DFT results

formula & space group & system & theory & result \\
\hline
PdTa & P4/nmm, tetragonal & - & LDA & lowest Γ-point phonon frequency excluding acoustic modes (imaginary reported as negative) 133.3 cm-1 \\
SrNiSeO6 & P312 & at 2 GPa & SG4 & lowest Γ-point phonon frequency excluding acoustic modes (imaginary reported as negative) 128.7 cm-1 \\
HTeY & P6$_3$/mmc, hexagonal & - & LDA & lowest Γ-point phonon frequency excluding acoustic modes (imaginary reported as negative) 101.0 cm-1 \\
SnTiZr$_2$ & P4/mmm, tetragonal & - & PBEsol & lowest Γ-point phonon frequency excluding acoustic modes (imaginary reported as negative) 133.5 cm-1 \\
CaCo2Si2 & I4/mmm & -2.4% biaxial strain in the (001) plane & r2SCAN & lowest Γ-point phonon frequency excluding acoustic modes (imaginary reported as negative) 223.4 cm-1 \\
CdGaSbTe & R3m, rhombohedral & - & PET-OMAD-S (machine-learned potential) & lowest Γ-point phonon frequency excluding acoustic modes (imaginary reported as negative) 36.45 cm-1 \\
CaLiLuS$_3$ & C2/m, monoclinic & - & PBEsol & lowest Γ-point phonon frequency excluding acoustic modes (imaginary reported as negative) 70.07 cm-1; ε$_∞$ (isotropic average) 6.140; long-wavelength refractive index n$_∞$ averaged over polarisation directions 2.478 \\
At$_2$HLu & P6$_3$/mmc, hexagonal & - & r2SCAN+D3(BJ) & lowest Γ-point phonon frequency excluding acoustic modes (imaginary reported as negative) 11.02 cm-1 \\
SrCdS2O8 & P-3m1 & - & MACE-MPA-0 (machine-learned potential) & lowest Γ-point phonon frequency excluding acoustic modes (imaginary reported as negative) -56.37 cm-1 \\
Cu$_2$S$_2$SiTe$_2$Zn & C2, monoclinic & +1.5% biaxial strain in the (001) plane & r2SCAN & lowest Γ-point phonon frequency excluding acoustic modes (imaginary reported as negative) 68.95 cm-1 \\
Al$_3$Ga$_2$N$_3$P$_2$ & R3m, rhombohedral & - & r2SCAN & lowest Γ-point phonon frequency excluding acoustic modes (imaginary reported as negative) 71.27 cm-1 \\
Ga4AlP4Sb & Imm2 & -1% biaxial strain in the (001) plane & GFN1-xTB (tight binding) & lowest Γ-point phonon frequency excluding acoustic modes (imaginary reported as negative) 35.28 cm-1 \\